DFT results

[hybrid DFT (HSE06)] (100) Na₂MgSnSe₄ surface (space group #82), 10.3 Å thick: calculated energy gap = 2.66 eV
[vdW-DF-C09] (112̄0) BaGaAl surface (space group #187), 17.7 Å thick: workfunction = 2.59 eV
[DFT (PBEsol)] VMn₂Al₅ (space group #139), Fe dopant on a Mn site (Fe_Mn), 1-in-8 replacement: lattice parameter a = 3.805 Å, unit-cell parameter c = 14.98 Å, ⟨d_NN⟩ (dopant site, 12-fold coordination) = 2.593 Å, ΔV_atom/V_atom = -0.323 %
[DFT (r2SCAN)] (001) Lu₂Te₃ surface (space group #70), 18.9 Å thick: electron affinity χ = 4.01 eV
[PET-OMat-S (machine-learned potential)] ScCoNiGe₂ (space group #119): stiffness matrix element C44 = 58.11 GPa, polycrystalline Poisson's ratio ν (Hill average) = 0.335, polycrystalline longitudinal elastic wave velocity v_l = 5.250 km/s, S-wave velocity of the polycrystalline material = 2.615 km/s, θ_D from elastic constants = 354.4 K
[DFT (r2SCAN)] Sn₃ZnO₄ (space group #38): hole effective mass (harmonic mean over directions) = 0.788 m0
[DFT (PBEsol)] (010) ErSeO₃Cl surface (space group #62), 3.5 Å thick: average nearest-neighbor distance ⟨d_NN⟩ = 1.959 Å, film thickness t from the outermost nuclear positions = 2.545 Å, closest atom–atom distance = 1.712 Å
[DFT (r2SCAN)] NiSi (space group #59), Mo dopant on a Ni site (MoNi), 1-in-16 replacement: density of states N(E) averaged over approximately E_F ± 0.4 eV = 0.239 states/eV per atom
[DFT (PBEsol)] (110) MgNbCo₂ surface (space group #123), 8.6 Å thick: workfunction = 4.33 eV
[DFT (PBEsol)] (110) Ta₂MoMn surface (space group #123), 11.0 Å thick: density of states N(E) averaged over approximately E_F ± 0.2 eV = 0.907 states/eV per atom
[DFT (r2SCAN)] K₈Na₃Tl₁₃ (space group #166): formation energy = -0.19 eV atom⁻¹
[r2SCAN+SOC] SnTi2 (space group No. 194), Er at the Sn position, 25% Er-doped (remark: doubtful: the cells may be in different spin or electronic states, so their differences needn't come from the stated change): density of states N(E) averaged over approximately E_F ± 0.4 eV = 0.890 states/eV per atom